Computed values

DFT (PBEsol) run on Ag2Cu4BiAsSe8 (Amm2) finished: D(E) averaged from about 0.4 eV below to about 0.4 eV above E_F = 0.479 states/eV per atom, ΔE_mix vs. I-42m AgCu2AsSe4 and I-42m AgCu2BiSe4 = 9.305 meV per atom